Calculated properties

Compound	Symmetry	System	Functional	Remark	Result
4H-SiC	P63mc	interstitial Ir, 4H polytype, charge +3, atom: Ir with 6 C at 2.18 to 2.21 Å and 6 Si at 2.20 to 2.69 Å, part of the defect	PBEsol ΔSCF on r2SCAN geometries	such values missed their lab check, which had only other elements; the frozen core may make Ir's shifts too large	ΔE_B(Ir 4f) relative to Ir_Si (q = +1) 1.57 eV
gas-phase dissociation Zr(OMe)4(PH3)⁻ → Zr(OMe)3(PH3) + OCH3⁻	-	-	ωB97M-V//ωB97X-D3(BJ)	not checked against measurements; the ion is at best metastable	energy of dissociation at 0 K 2.85 eV
bare Rh(111)	-	band of the in-plane vibration of H bonded to three Rh (the lower in wavenumber of 2 such; one mode per cell) at the reacting site after the step SiH2Cl* → SiH2* + Cl* (earlier: SiH2Cl2 dissociates at its bond to Cl), 1.0 nm² cell	PBEsol	not checked against measurements; the product may have lower forms	absolute IR intensity A per cell (E-field perpendicular to the surface) 0.1 km/mol
bare W(110)	-	band of the W-O stretch of O bonded to Mo and W (mixed with the Mo-O stretch of O bonded to Mo and W; one mode per cell) at the reacting site before the step MoO2Cl* → MoO2* + Cl* (earlier: MoO2Cl2 dissociates at its bond to Cl), 1.1 nm² cell	rev-vdW-DF2	not checked against measurements; other bonds also changed, which the equation doesn't show	absolute IR intensity A per cell (E-field perpendicular to the surface) 9.6 km/mol
diamond cubic Si	-	Sb_{Si}-Te_{Si} associate, most favourable atomic arrangement for each defect charge	HSE06	-	relaxation volume in charge state 0 21.6 Å^3; biaxial strain coefficient of the formation energy, (001) plane, tensile strain positive, charge state q = 0 -166 meV/%; rate of change of the formation energy with uniaxial-stress tensile strain along [110], q = 0, lowest value over orientations -93 meV/%; strain derivative of the defect formation energy for uniaxial stress along [110] (tensile strain positive), charge state 0, maximum over defect orientations -62 meV/%
SnSSe/ZrS2 heterobilayer (SnSSe on top, ordered Se-Sn-S from the bottom) under interlayer sliding from AbC AcB to AbC BaC stacking	-	stacking order: bottom → top, anions: uppercase, in-plane lattices: strained to match	rev-vdW-DF2	not checked against measurements; sensitive to the choice of valence shells	E_b (AbC AcB stacking) 18.49 meV Å⁻²; interlayer sliding energy barrier E_b from AbC AcB stacking order 22.02 meV per unit cell; interlayer sliding barrier per area (AbC AcB start) 1.851 meV Å⁻²; interlayer sliding energy barrier E_b from AbC BaC stacking order 5.31 meV per unit cell; ideal interlayer shear strength for sliding from AbC AcB stacking 369 MPa
amorphous InGaZnO4 of low density (5.24 g/cm³)	-	O atom (neighbours Ga at 1.87 Å (which has 4 O), Ga at 1.87 Å (4 O), In at 2.20 Å (3 O); 3.92 Å from the defect) at an O vacancy holding one H (charge 0; as H on metal; the missing O was bonded to 1 In and 2 Zn; nearest metals Zn at 1.6 Å, Zn at 2.0 Å, In at 2.1 Å, Zn at 3.8 Å and In at 4.0 Å)	r2SCAN	a learned potential made the glass; it may ionize in a larger cell; this form is never the stable one in HSE06	s-like net spin within the atom's PAW radius 0.012 electrons; α minus β p-electron population in the atom's PAW sphere 0.038 electrons
Ta(CH3O)5(NH3)* dissociation to Ta(CH3O)5(NH2)* + H* over ε-TaN(10-11) with N termination	-	-	r2SCAN+rVV10//rev-vdW-DF2	the same calculation in rev-vdW-DF2 missed its lab check; the barrier may be too low, as DFT didn't follow the whole path	E_a from the adsorbed reactant 1.18 eV
a-In–Ga–Zn–O with cation ratio In:Ga:Zn = 2:1:3	-	O atom (neighbours Zn at 1.94 Å (which has 4 O), Zn at 2.03 Å (4 O), In at 2.10 Å (6 O), Zn at 2.13 Å (4 O)), undefected host, quenched structure no. 2, broadening width 1 eV, energies corrected to reproduce the experimental peak in ZnO	LAK with a full core hole on r2SCAN geometries	such values missed their lab check; a learned potential made the glass	X-ray absorption onset E_onset at the O K edge (0.25 Mb criterion) 531.83 eV; center of gravity of the O K-edge absorption from 528 to 548 eV 538.27 eV; energy position of peak 1 of 2 in the O K-edge X-ray absorption near-edge structure 535.0 eV; O K-edge photoabsorption peak location (no. 2 of 2) 542.6 eV
gas-phase dissociative ionization e⁻ + PMe2(NEtMe) → PMe(NEtMe)⁺ + CH3 + 2 e⁻	-	-	CCSD(T)//ωB97X-D3(BJ)	not checked against measurements	minimum energy thermochemically required for the reaction at 0 K 9.02 eV
baddeleyite-type HfO2	-	S_{O}-H_{i} associate, 3-fold Hf-coordinated O site, mean distance 2.08 Å, total magnetic moment 0 μB for q = +1 and 1 μB for q = 0	r2SCAN	one charge is never the lowest (negative U); from an extrapolated curve; such values missed their lab check	Franck–Condon shift d_FC in charge state 0, from the geometry of charge state +1 0.61 eV; Huang-Rhys parameter for charge state 0, from the relaxed geometry of charge state +1 19
amorphous Ga-Zn-O with Ga:Zn = 2:1	-	Zn atom (bonded to 4 O; 2.81 Å from the defect) at interstitial H (charge -1; as H on metal; nearest metals Ga at 1.6 Å, Zn at 2.1 Å, Zn at 2.8 Å, Ga at 2.9 Å and Zn at 3.5 Å)	r2SCAN	such values missed their lab check; a learned potential made the glass; usually not the lowest form at this charge; includes a lasting rearrangement of the glass	zinc-67 quadrupolar coupling C_Q -14.2 MHz; asymmetry parameter η of the electric field gradient tensor 0.53
Al	Fm-3m	free-standing [111] NW (diameter 2.41 nm), 199 atoms in one repeat length	PBEsol on rescaled r2SCAN geometries	this method missed its lab check on elements' work functions	work function 4.10 eV
pristine (0001) facet of h-La2O3	-	etch step (*Br)3(*O)2(*OH)2La → the surface without it + LaBr3(g) (LaBr3 leaving; once the site has reacted with 3 HBr), 1.20 nm² surface cell	r2SCAN+rVV10	other bonds change too	ZPVE correction to the reaction energy to the isolated products -0.10 eV
initially clean NbN(100) after adsorption of 7.7 H atoms per nm²	-	removal of one surface atom as NH3(g), 0.78 nm² surface cell	RPBE//r2SCAN+rVV10	not checked against measurements; a rebuilt layer, which a real surface needn't reach; an upper bound	E_rem, lowest value among the sites found, any ligands sourced from the surface 0.81 eV
bare WC(0001), ending in W	-	ordered monolayer of the carboxylic acid C5H10O2 (R-COOH → RCOO* + ½ H2, R = butyl), 3.9 molecules per square nanometre, with 2 in the computational cell	optB88-vdW on rev-vdW-DF2 geometries	this kind of calculation missed its lab check; such changes were mostly too negative; noisy by about 0.05 eV; a carboxylate has bent over, and binds through its carbon too	work function change upon coating -1.19 eV